First-principles data

At the DFT (r2SCAN) level, Ba4PuRu3O12 (space group R-3m) shows a site moments (Pu) of 3.33 μB.
At the r²SCAN+rVV10 level, Ca6AuBi5 (space group Cmmm) shows an interband ε2 (3 eV) of 5.7 and an interband ε2 (5 eV) of 6.8.
At the DFT (r2SCAN) level, ordered CaMg1.5Zn0.5 (space group R-3m) shows a width of hyperbolic range of 0.00 eV and a mean interband ε2 from 800 to 2500 nm of 35.
According to DFT (r2SCAN), AlTa6C3S6 (space group C2/m) has a shear modulus of 81.8 GPa, a Young's modulus of 203 GPa, a Poisson ratio of 0.24, a density of 9.13 g/cm³, a hydrostatic bulk modulus of 129 GPa and a universal anisotropy index of 0.38.
According to DFT (r2SCAN), Y3Mg3PdCuAu (space group P-6) has an elastic constant (C11) of 95.9 GPa, an elastic constant (C12) of 49.2 GPa, an elastic constant (C13) of 67.5 GPa, an elastic constant (C33) of 87.0 GPa and an elastic constant (C44) of 37.7 GPa.
According to DFT (r2SCAN), Pd3Cu2Ag2 (space group C2/m) has a shear modulus of 42.2 GPa, a Young's modulus of 116 GPa, a Poisson ratio of 0.37, a density of 10.7 g/cm³, a hydrostatic bulk modulus of 150 GPa and a universal anisotropy index of 3.0.
According to r²SCAN+U, Ca3PuO6 (space group R-3) has a volume of 15.0 Å³/atom.
According to r²SCAN+rVV10, C28H38Br2Cu2N2P2PtS2 (space group P-1) has a gap slope with pressure of 1.7 meV/GPa, a calculated gap slope with log volume of -0.02 eV, a calculated least direct gap slope with log volume of 0.87 eV and a hydrostatic bulk modulus of 10.0 GPa.